When α-Sr2VO4 (I4/mmm) is calculated with GGA-PBE, the electronic DOS in a window of about ±0.2 eV centered on the Fermi energy is 0.335 states/eV per atom, the spin polarization P close to the Fermi level is 83.21 % and the maximum spin magnetic moment on a single atom is 0.774 μ_B.

We ran MACE-MPA-0+D3(BJ) (machine-learned potential) on a neutral vacant indium site (VIn) in InGaAl2P4 (#111) (32-atom cell, μi = μi(pure element)) and found that its E_f is 2.99 eV.

We ran GGA-PBEsol on an aluminum dopant on a lead site (AlPb) (next to 2 S and 4 Se) in ordered PbS0.5Se0.5 (#99) (1-in-16 replacement) and found that its theoretical occupied-unoccupied gap is 0.000 eV.

We ran r²SCAN+SOC on the (010) surface of HfTi2NbN4 (C2/m) (6.1 Å film) and found that its WF is 3.15 eV.

When a sheet of LiFeI4 (C2/m) (1 layer) is calculated with rev-vdW-DF2, the nearest-neighbor distance averaged over all atoms is 2.773 Å, the z_max − z_min of the atomic positions is 3.273 Å, the cell parameter a is 3.964 Å and the b-axis length is 7.002 Å.

When a (010)-oriented ZrTi2N3 surface (#71) (slab thickness = 8.8 Å) is calculated with GGA-PBE, the surface energy γ is 1.27 J/m^2.

We ran r²SCAN on a gallium dopant on a cadmium site (GaCd) in CdCr2Se4 (#141) (1-in-4 replacement) and found that its cell parameter a is 7.624 Å, its unit-cell parameter c is 10.79 Å, its ⟨dNN⟩ (dopant site, 4-fold coordination) is 2.486 Å and its ΔV/V (per-atom volumes) is -0.770 %.

When InBP2 (#160) is calculated with GGA-PBEsol, the electronic DOS in a window of about ±0.2 eV centered on the Fermi energy is 0.099 states/eV per atom, the Hill shear modulus is 43.02 GPa, the E_Hill is 110.7 GPa, the elastic stiffness constant C11 is 120.3 GPa, the elastic stiffness constant C12 is 48.36 GPa and the elastic stiffness constant C13 is 60.24 GPa.

We ran WC on Pt3Au (#221) (remark: doubtful: it includes the strain energy of another functional's geometry) and found that its mixing enthalpy (reference states: Pt and Au, both in space group Fm-3m) is 58.23 meV per atom.

We ran GGA-PBE on a germanium dopant on a bismuth site (GeBi) (site 2 of 2) in Ga4Bi3Sb (#107) (1-in-12 replacement) and found that its unit-cell parameter c is 10.12 Å, its ⟨dNN⟩ (dopant site, 4-fold coordination) is 2.715 Å and its ΔV/V (per-atom volumes) is -1.327 %.

We ran HSE06+D3(BJ) on a (010)-oriented CdZn2SSe2 surface (#8) (slab thickness = 8.1 Å) and found that its theoretical smallest direct gap is 2.789 eV.

When Hf2TiSi3C6 (#157) is calculated with vdW-DF-cx, the theoretical bandgap energy is 1.08 eV.